DFT results

At the DFT (r2SCAN) level, zinc silicon nitride (ZnSiN2) in No. 160 shows a computed energy band gap of 1.1 eV. According to PET-MAD-S 1.6 (machine-learned potential), Al5AsSb4 in No. 160 (2 GPa) has an orientation-averaged phonon thermal conductivity at 300 K of 28.78 W m⁻¹ K⁻¹, a lattice thermal conductivity perpendicular to the c axis at 300 K of 31.27 W m⁻¹ K⁻¹ and a directionally averaged lattice thermal conductivity at 300 K without isotope scattering of 29.21 W m⁻¹ K⁻¹.